ωB97M-V//r²SCAN+rVV10 run on H2S adsorbed on fluorinated wurtzite ZnO(10-10), with 11.9 F per nm², coverage 0.75 per nm², intact (remark: not checked against measurements; the surface is metastable, as it has a lower form; a bond of the surface opens) finished: adsorption energy (negative if bound) = -0.77 eV
DFT (r2SCAN) run on regular Al-O bond near the interface of Al2O3 on GaN(0001), 1.6 Å into the amorphous Al2O3 from interface 1, the Ga face, (0001), of GaN against Al2O3, total charge 0, reaction: among the atoms of Al-O + HF, a step that breaks O-Al, Al-O and O-Al and forms Ga-O, O-Al, O-Al, O-Al, Al-O and Al-F (remark: one path at one site in one model; a more direct path may be much lower; not checked against measurements) finished: energy of the transition state relative to the neutral site alone and HF in the gas = 1.21 eV
DFT (r2SCAN) run on cubic Ir (Fm-3m), Ir-site Si at the (111) ISF finished: Bader charge of Si (on the site nearest the fault plane) = 1.01 e, distance from Si to its nearest atom (on the site nearest the fault plane) = 2.662 Å, Bader charge of Si (far from the fault) = 1.00 e, distance from Si to its nearest atom (far from the fault) = 2.69 Å, relaxation volume (far from the fault) = -1.8 Å³
DFT (r2SCAN) run on amorphous mixed oxide of indium, gallium and zinc in the atomic proportions 2:1:2, O atom (bonded to 1 In, 1 Ga and 2 Zn at 1.90 to 2.18 Å), defect-free, melt-quenched sample 1 (remark: such values missed their lab check; a learned potential made the glass) finished: quadrupole coupling C_Q of ¹⁷O = -2.73 MHz, field-gradient asymmetry η = 0.30
r²SCAN+rVV10 with PBEsol's Born charges and ε∞ run on Ruddlesden-Popper phase Sr3Hf2O7, monodomain C2/c phase under (001) epitaxial strain of -2%, referred to ideal Ruddlesden-Popper axes a ≤ b, fixed-strain response at 0 K (remark: not checked against measurements) finished: permittivity between fields of ±1 MV/cm (normal to the film) = 16.5, polarization induced by 1 MV/cm (normal to the film) = 1.37 μC/cm², energy density stored at 1 MV/cm (normal to the film) = 0.68 J/cm³
HSE06 on r²SCAN geometries run on amorphous oxide of In and Ga in the atomic ratio 1:1, O atom (bonded to 3 In and 1 Ga at 1.85 to 2.24 Å), defect-free, melt-quenched sample 1 (remark: such values missed their lab check; a learned potential made the glass) finished: quadrupole coupling C_Q of ¹⁷O = 4.75 MHz
RPBE on rescaled rev-vdW-DF2 geometries run on (110) face of niobium with one iodine atom incorporated substitutionally in its first atomic layer, I moves off-site on relaxation (remark: the same calculation in rev-vdW-DF2 missed its lab check on pure metals) finished: substitution energy (I taken from gaseous HI minus ½ H2, Nb returned to solid Nb) = -1.27 eV, segregation energy (from the like site 4.6 Å deep, negative if this site is favored) = -2.92 eV
harmonic transition-state theory on r²SCAN+rVV10//rev-vdW-DF2 run on the reaction SiH4* + F* → SiH3* + HF* on Mo(110) precovered with 10.7 F per nm², 1.12 nm² cell (remark: the same calculation in rev-vdW-DF2 missed its lab check on clean surfaces' barriers; the layer rearranges into a higher form than its reference, and a lower one may exist; an adsorbed state may be short-lived; it may split as it lands; the layer has a lower arrangement that the search missed; the barrier may be too high, as the path starts above the reactants' lowest state; only an estimate, as no saddle converged) finished: log10 of the forward rate constant in s⁻¹ (200 °C, per site at unit coverages) = -8.2, log10 of the forward rate constant in s⁻¹ (300 °C, per site at unit coverages) = -4.5, log10 of the forward rate constant in s⁻¹ (400 °C, per site at unit coverages) = -1.9